Relaxed structures from a DFT study of As on Al's site at the As core of the 90° Shockley partial in AlAs (F-43m)

They can include metastable forms and reference structures, such as a clean host or a free molecule. Learned potentials proposed many of the starting structures, and made any amorphous part.

The defect in the dipole's cell (Al287As289, charge -3, net moment 1 μB), relaxed in r2SCAN:
576
Lattice="19.6482 -19.728 0.0167 22.0094 19.728 -0.0284 0 0 16.0645" pbc="T T T"
As 20.456 -16.858 0.032
Al 22.749 -16.03 0.027
As 22.643 -13.569 0.015
As 15.709 -13.538 0.018
Al 18.028 -12.726 0.018
As 10.991 -10.279 0.023
As 17.983 -10.262 0.012
Al 20.303 -9.447 0.008
As 20.325 -6.986 0.004
Al 29.495 -6.237 0.004
Al 8.606 -6.14 0.022
Al 15.705 -6.146 0.001
As 29.495 -3.818 0.003
As 8.515 -3.681 0.026
As 36.224 -3.71 0.041
Al 3.819 -2.878 0.027
Al 18.191 -2.863 -0.001
As 38.271 -0.407 0.002
Al 7.941 0.397 0.046
As 21.204 2.878 -0.008
As 35.534 2.893 -0.015
Al 30.724 3.491 -0.004
Al 23.551 3.693 -0.007
Al 37.848 3.725 -0.007
Al 16.693 3.777 -0.004
As 30.695 6.022 0.021
As 16.755 6.221 0.001
As 23.647 6.159 -0.004
Al 19.053 7.022 -0.003
Al 25.989 6.952 0.003
Al 33.008 6.952 0
As 26.007 9.424 0.001
As 19.06 9.475 0.004
Al 28.337 10.244 0.01
Al 14.443 10.281 0.02
Al 21.367 10.286 -0.001
As 21.319 12.744 0.003
As 28.3 12.717 -0.001
Al 16.684 13.562 0.014
Al 23.629 13.556 -0.001
As 23.518 16.015 0
Al 18.856 16.856 0.006
Al 31.729 -2.852 0.101
As 3.479 -0.427 0.098
As 31.438 -0.403 0.12
Al 1.151 0.414 0.055
As 14.396 12.732 0.059
Al 13.971 0.626 0.252
Al 11.652 0.611 1.365
As 12.248 -3.583 1.864
Al 24.373 0.393 1.931
As 10.978 2.938 1.925
As 16.999 -16.835 2.041
Al 19.307 -16.02 2.039
As 19.186 -13.56 2.027
As 26.08 -13.526 1.994
Al 14.524 -12.731 2.031
Al 21.493 -12.745 2.022
As 14.49 -10.255 2.02
As 21.442 -10.289 2.015
As 28.345 -10.268 1.993
Al 23.747 -9.466 2.012
Al 30.658 -9.484 2.004
Al 9.828 -9.424 2.036
Al 16.821 -9.435 2.022
As 30.632 -7.054 2.006
As 16.847 -6.968 2.023
As 23.75 -7.02 2.007
As 9.836 -6.925 2.027
Al 19.183 -6.154 2.014
Al 26.058 -6.22 2.001
Al 12.182 -6.07 1.958
As 26.103 -3.789 1.994
As 5.036 -3.689 2.041
As 19.306 -3.692 2.016
Al 21.649 -2.861 1.998
Al 28.38 -2.932 1.994
Al 35.062 -2.872 2.048
Al 14.688 -2.815 1.988
As 28.868 -0.596 1.999
As 21.999 -0.413 1.984
As 34.917 -0.384 1.975
Al 17.533 0.419 2.029
Al 39.352 0.437 2.019
As 32.031 2.744 2.034
As 24.723 2.85 1.982
As 4.246 2.864 2.015
As 17.771 2.882 2.003
Al 27.126 3.605 1.99
Al 20.079 3.711 2.004
Al 34.354 3.664 2.021
Al 6.505 3.755 1.971
Al 13.243 3.807 1.97
As 27.166 6.095 1.997
As 34.21 6.138 2.007
As 13.302 6.242 2
As 20.181 6.174 2.005
Al 29.521 6.887 2.025
Al 8.727 7.022 1.958
Al 15.604 7.021 2.006
Al 22.499 6.992 2.003
As 29.527 9.394 2.011
As 15.603 9.466 2.016
As 22.522 9.457 2.007
Al 17.898 10.289 2.01
Al 24.845 10.27 2.006
As 17.847 12.743 2.016
As 24.811 12.738 2.009
Al 20.143 13.563 2.009
Al 27.133 13.572 2.01
As 20.027 16.019 2.009
Al 22.319 16.845 2.003
As 22.022 19.303 2.011
Al 32.885 -6.132 2.074
Al 7.358 -2.804 2.07
As 15.261 -0.42 2.062
Al 4.671 0.417 2.079
As 32.781 -3.663 2.159
As 7.047 -0.352 2.192
As 32.47 0.246 2.205
As 11.792 -0.393 3.677
Al 11.194 -2.765 3.933
Al 27.711 0.269 3.898
As 20.459 -16.858 4.048
Al 22.757 -16.032 4.042
As 22.64 -13.575 4.03
As 15.708 -13.547 4.04
Al 18.025 -12.733 4.036
Al 24.937 -12.748 4.019
As 10.991 -10.296 4.037
As 17.982 -10.271 4.027
As 24.884 -10.3 4.016
Al 20.3 -9.455 4.023
Al 27.187 -9.495 4.006
Al 13.312 -9.411 4.022
As 27.168 -7.066 4.01
As 20.322 -6.997 4.019
As 13.326 -6.918 3.999
Al 29.479 -6.307 4.018
Al 22.637 -6.169 4.013
Al 15.684 -6.123 4.03
Al 8.68 -6.027 4.038
As 29.429 -3.911 3.984
As 15.782 -3.655 4.038
As 22.738 -3.715 4.01
As 36.238 -3.706 4.041
As 8.712 -3.508 4.047
Al 3.792 -2.886 4.038
Al 25.059 -2.895 3.997
Al 18.165 -2.848 4.022
As 3.462 -0.43 4.034
As 25.353 -0.449 3.985
As 38.261 -0.406 4.029
Al 1.139 0.414 4.033
Al 14.087 0.397 4.037
Al 20.9 0.42 4.019
Al 35.932 0.445 4.039
As 28.259 2.732 4.005
As 14.33 2.871 3.963
As 21.218 2.875 4.005
As 7.579 3.009 4.005
Al 16.627 3.704 4.002
Al 23.564 3.688 3.989
Al 37.841 3.718 4.029
Al 9.877 3.789 3.956
As 30.692 5.975 4.02
As 9.869 6.233 3.96
As 16.722 6.167 4.01
As 23.661 6.159 4.002
Al 33 6.929 4.02
Al 12.164 7.034 4.002
Al 19.027 6.992 4.01
Al 26.002 6.963 3.996
As 26.03 9.445 4.006
As 12.15 9.467 4.006
As 19.044 9.452 4.014
Al 14.448 10.281 4.015
Al 21.352 10.273 4.013
Al 28.365 10.28 4.008
As 14.407 12.724 4.027
As 21.306 12.733 4.016
As 28.362 12.776 4.009
Al 23.616 13.549 4.013
Al 16.69 13.567 4.022
As 23.497 16.008 4.013
Al 18.865 16.859 4.018
As 18.555 -0.404 4.077
As 35.527 2.889 4.05
Al 30.703 3.421 4.077
Al 31.591 -2.871 4.209
Al 8.061 0.61 4.284
As 30.984 -0.473 4.573
Al 10.378 0.605 5.391
As 28.808 -0.655 5.874
As 10.994 2.938 5.941
As 19.182 -13.565 6.047
As 26.073 -13.532 6.042
Al 14.519 -12.729 6.045
Al 21.49 -12.748 6.04
As 14.49 -10.255 6.027
As 21.44 -10.29 6.033
As 28.339 -10.282 6.014
Al 23.746 -9.466 6.022
Al 30.647 -9.491 6.033
Al 9.828 -9.428 6.041
Al 16.821 -9.442 6.034
As 30.626 -7.065 6.036
As 16.851 -6.979 6.026
As 23.75 -7.017 6.023
As 9.835 -6.929 6.042
Al 19.184 -6.161 6.027
Al 26.06 -6.223 6.017
Al 12.178 -6.07 6.026
As 26.103 -3.785 6.015
As 5.01 -3.72 6.034
As 19.305 -3.703 6.022
As 12.238 -3.58 6.027
Al 28.415 -3.049 5.997
Al 21.643 -2.869 6.02
Al 35.076 -2.888 6.049
Al 7.32 -2.822 6.037
As 21.989 -0.422 6.026
As 34.811 -0.433 5.996
Al 24.314 0.418 5.993
Al 39.365 0.424 6.045
As 4.232 2.865 6.04
As 17.747 2.878 6.015
As 24.698 2.867 6.004
Al 27.082 3.647 5.974
Al 6.501 3.748 6.038
Al 13.278 3.739 5.98
Al 20.07 3.699 6.008
As 27.153 6.125 6.006
As 13.298 6.191 5.995
As 20.175 6.165 6.015
As 34.209 6.152 6.033
Al 29.511 6.904 6.006
Al 8.724 7.007 5.98
Al 15.594 7.01 6.014
Al 22.496 6.981 6.008
As 22.518 9.446 6.017
As 29.522 9.406 6.013
As 15.595 9.461 6.022
Al 17.895 10.281 6.02
Al 24.841 10.256 6.013
As 17.847 12.734 6.024
As 24.799 12.722 6.016
Al 27.12 13.549 6.01
Al 20.142 13.562 6.025
As 20.029 16.019 6.027
Al 22.323 16.848 6.025
As 22.06 19.311 6.031
As 16.995 -16.847 6.069
Al 19.302 -16.027 6.059
Al 32.913 -6.235 6.064
As 32.848 -3.81 6.087
Al 14.648 -2.792 6.065
As 6.764 -0.42 6.11
Al 4.492 0.403 6.079
Al 17.364 0.429 6.071
As 31.986 2.793 6.125
Al 34.299 3.679 6.066
As 14.979 -0.344 6.186
Al 32.459 0.344 6.31
As 10.23 -0.41 7.686
Al 10.83 -2.792 7.941
Al 27.855 0.372 7.899
As 22.643 -13.57 8.048
Al 24.929 -12.709 8.036
As 17.974 -10.274 8.046
As 24.889 -10.265 8.033
Al 20.296 -9.454 8.042
Al 27.2 -9.47 8.022
Al 13.318 -9.437 8.039
As 13.355 -6.96 8.014
As 20.32 -6.991 8.039
As 27.196 -7.03 8.027
Al 22.641 -6.165 8.033
Al 29.507 -6.249 8.044
Al 15.702 -6.149 8.036
As 29.53 -3.819 8.027
As 15.829 -3.691 8.031
As 22.752 -3.704 8.031
As 36.233 -3.739 8.05
Al 18.187 -2.864 8.034
Al 25.078 -2.875 8.015
As 18.557 -0.42 8.027
As 25.468 -0.428 7.963
As 38.238 -0.421 8.035
Al 20.878 0.427 8.016
As 28.244 2.822 7.988
As 7.642 2.871 8.018
As 21.202 2.88 8.022
As 14.412 3.023 8.014
Al 23.547 3.698 8.01
Al 37.802 3.694 8.048
Al 9.894 3.768 7.955
Al 16.694 3.78 8.025
As 30.661 6.083 8.039
As 9.864 6.209 7.982
As 16.753 6.225 8.027
As 23.646 6.162 8.022
Al 32.995 6.946 8.04
Al 12.168 6.994 8.006
Al 19.053 7.022 8.025
Al 25.988 6.957 8.018
As 12.155 9.428 8.011
As 26.005 9.427 8.025
As 19.057 9.475 8.03
Al 28.337 10.243 8.023
Al 14.449 10.257 8.038
Al 21.366 10.284 8.027
As 21.316 12.741 8.032
As 28.3 12.716 8.023
Al 16.689 13.545 8.035
Al 23.628 13.553 8.028
As 23.516 16.012 8.029
Al 18.852 16.849 8.033
As 20.459 -16.861 8.067
Al 22.75 -16.031 8.061
As 15.689 -13.564 8.057
Al 18.01 -12.74 8.055
As 10.988 -10.283 8.057
Al 8.605 -6.139 8.051
As 8.514 -3.681 8.057
Al 31.82 -3.014 8.15
Al 3.818 -2.882 8.057
As 3.477 -0.431 8.129
Al 35.869 0.347 8.064
Al 1.149 0.409 8.087
Al 7.941 0.395 8.078
As 35.493 2.821 8.059
Al 30.654 3.586 8.065
As 14.407 12.697 8.063
Al 13.973 0.626 8.282
As 32.214 -0.656 8.489
Al 11.653 0.61 9.396
As 12.247 -3.581 9.896
As 26.077 -13.532 10.026
As 21.449 -10.282 10.047
As 28.339 -10.282 10.025
Al 23.755 -9.452 10.043
Al 30.655 -9.517 10.035
As 30.639 -7.095 10.035
As 23.77 -6.999 10.039
Al 19.177 -6.16 10.048
Al 26.082 -6.19 10.031
Al 12.182 -6.066 9.989
As 26.158 -3.735 10.024
Al 21.642 -2.861 10.036
Al 28.471 -2.945 10.021
Al 14.686 -2.813 10.021
As 28.733 -0.487 9.963
As 34.721 -0.494 10.028
As 21.982 -0.41 10.027
Al 24.339 0.416 9.979
Al 39.34 0.414 10.044
As 4.247 2.86 10.046
As 10.979 2.936 9.957
As 17.771 2.887 10.035
As 24.698 2.867 10.019
Al 27.081 3.649 10.018
Al 6.505 3.75 10.003
Al 20.081 3.715 10.037
Al 13.244 3.804 10.002
As 27.15 6.128 10.03
As 34.157 6.058 10.041
As 13.303 6.238 10.032
As 20.181 6.178 10.037
Al 29.498 6.939 10.05
Al 8.724 7.01 9.99
Al 15.606 7.017 10.039
Al 22.501 6.992 10.035
As 29.517 9.43 10.041
As 15.602 9.461 10.049
As 22.522 9.457 10.039
Al 17.899 10.283 10.042
Al 24.847 10.267 10.038
As 17.847 12.733 10.046
As 24.809 12.735 10.04
Al 20.142 13.558 10.041
Al 27.133 13.566 10.04
As 20.025 16.011 10.039
Al 22.316 16.84 10.034
As 22.019 19.297 10.04
As 17.001 -16.852 10.069
Al 19.303 -16.024 10.07
As 19.185 -13.563 10.058
Al 14.478 -12.775 10.062
Al 21.493 -12.741 10.053
As 14.472 -10.286 10.052
Al 16.806 -9.452 10.055
Al 9.827 -9.413 10.065
As 16.84 -6.981 10.056
As 9.835 -6.917 10.058
Al 32.921 -6.258 10.116
As 5.035 -3.693 10.072
As 19.301 -3.696 10.052
Al 35.121 -2.891 10.076
Al 7.356 -2.806 10.101
As 15.26 -0.418 10.096
Al 4.67 0.413 10.109
Al 17.531 0.423 10.064
As 31.774 2.741 10.105
Al 34.211 3.539 10.058
As 32.881 -3.837 10.184
As 7.047 -0.354 10.223
Al 31.022 0.352 10.299
As 11.792 -0.391 11.709
Al 24.938 -12.746 12.05
As 24.885 -10.297 12.047
Al 27.189 -9.494 12.036
Al 13.312 -9.407 12.049
As 27.173 -7.061 12.038
As 20.327 -6.994 12.05
As 13.327 -6.914 12.029
Al 29.49 -6.332 12.036
Al 22.644 -6.163 12.044
As 29.477 -3.925 12.009
As 22.755 -3.706 12.038
Al 25.078 -2.884 12.03
Al 11.193 -2.763 11.965
As 25.367 -0.43 12.019
Al 27.689 0.379 11.956
Al 35.896 0.388 11.969
As 28.227 2.814 12.047
As 35.505 2.847 12.047
As 14.331 2.872 11.997
As 21.215 2.881 12.043
As 7.578 3.006 12.037
Al 16.628 3.707 12.037
Al 23.56 3.697 12.039
Al 37.817 3.7 12.037
Al 9.877 3.784 11.988
As 9.868 6.227 11.992
As 16.722 6.17 12.047
As 23.659 6.166 12.042
Al 32.999 6.95 12.041
Al 12.164 7.024 12.036
Al 19.027 6.994 12.046
Al 26.001 6.968 12.047
As 26.029 9.448 12.046
As 12.153 9.455 12.041
Al 21.352 10.273 12.048
As 28.361 12.781 12.045
Al 23.615 13.547 12.047
As 23.495 16.005 12.045
As 20.465 -16.86 12.074
Al 22.76 -16.032 12.071
As 15.698 -13.562 12.064
As 22.642 -13.574 12.06
Al 18.017 -12.739 12.063
As 10.991 -10.281 12.066
As 17.981 -10.275 12.057
Al 20.301 -9.454 12.054
Al 15.684 -6.122 12.061
Al 8.679 -6.024 12.072
As 15.781 -3.654 12.07
As 36.257 -3.737 12.086
As 8.711 -3.505 12.08
Al 3.792 -2.889 12.07
Al 18.162 -2.845 12.055
As 3.463 -0.434 12.065
As 18.551 -0.401 12.113
As 38.257 -0.415 12.059
Al 1.141 0.411 12.058
Al 14.086 0.398 12.07
Al 20.894 0.426 12.063
Al 30.647 3.603 12.094
As 30.658 6.095 12.076
As 19.043 9.454 12.052
Al 14.456 10.251 12.066
Al 28.362 10.287 12.052
As 14.424 12.684 12.1
As 21.304 12.732 12.051
Al 16.7 13.546 12.064
Al 18.872 16.855 12.053
Al 31.706 -3.037 12.184
Al 8.06 0.608 12.316
As 31.204 -0.628 12.587
Al 10.378 0.604 13.425
As 28.903 -0.632 13.806
As 28.34 -10.28 14.044
Al 26.072 -6.212 14.047
As 26.131 -3.766 14.037
As 19.311 -3.699 14.049
Al 28.454 -3.047 14.012
Al 21.651 -2.866 14.049
As 34.88 -0.442 14.012
As 10.993 2.938 13.975
As 17.746 2.879 14.05
Al 13.277 3.739 14.015
Al 20.069 3.702 14.047
Al 34.32 3.712 14.046
As 13.298 6.191 14.033
Al 8.725 7.008 14.01
Al 22.496 6.983 14.05
Al 27.12 13.55 14.048
As 17.002 -16.844 14.077
Al 19.308 -16.024 14.08
As 19.186 -13.561 14.073
As 26.073 -13.531 14.072
Al 14.53 -12.717 14.068
Al 21.494 -12.744 14.069
As 21.445 -10.285 14.063
As 14.495 -10.245 14.055
Al 23.751 -9.459 14.053
Al 30.649 -9.489 14.063
Al 9.829 -9.421 14.076
Al 16.827 -9.436 14.063
As 30.627 -7.062 14.068
As 16.856 -6.974 14.055
As 23.76 -7.008 14.052
As 9.835 -6.924 14.075
Al 19.189 -6.157 14.057
Al 32.914 -6.228 14.116
Al 12.179 -6.067 14.057
As 5.01 -3.719 14.069
As 12.237 -3.578 14.059
Al 35.09 -2.903 14.08
Al 7.32 -2.822 14.071
Al 14.647 -2.79 14.097
As 6.763 -0.42 14.144
As 22.006 -0.419 14.057
Al 4.491 0.403 14.11
Al 17.361 0.431 14.106
Al 24.337 0.416 14.052
Al 39.379 0.427 14.055
As 32.008 2.835 14.055
As 4.232 2.866 14.071
As 24.701 2.868 14.051
Al 27.084 3.644 14.065
Al 6.502 3.749 14.07
As 27.155 6.124 14.061
As 20.174 6.167 14.051
As 34.219 6.177 14.05
Al 29.505 6.926 14.09
Al 15.594 7.007 14.058
As 22.518 9.447 14.053
As 29.52 9.421 14.067
As 15.597 9.457 14.078
Al 17.896 10.281 14.063
Al 24.842 10.257 14.054
As 17.849 12.734 14.076
As 24.8 12.722 14.052
Al 20.145 13.563 14.063
As 20.032 16.021 14.066
Al 22.326 16.848 14.06
As 22.07 19.311 14.062
As 32.851 -3.795 14.185
As 14.977 -0.342 14.22
Al 32.603 0.425 14.259
As 10.23 -0.41 15.72
As 13.357 -6.956 16.044
Al 25.088 -2.876 16.049
Al 10.83 -2.792 15.975
As 25.538 -0.442 15.981
Al 27.993 0.282 16.031
Al 20.885 0.424 16.048
Al 35.951 0.451 15.999
As 28.304 2.762 16.033
As 14.412 3.023 16.049
Al 9.894 3.772 15.988
As 9.864 6.215 16.015
Al 12.168 7.004 16.04
As 12.154 9.442 16.048
Al 24.929 -12.709 16.067
As 24.889 -10.267 16.064
Al 27.199 -9.47 16.052
Al 13.323 -9.432 16.068
As 27.19 -7.034 16.058
Al 22.645 -6.163 16.063
As 15.832 -3.689 16.061
As 22.758 -3.704 16.054
As 18.562 -0.42 16.056
As 7.642 2.874 16.051
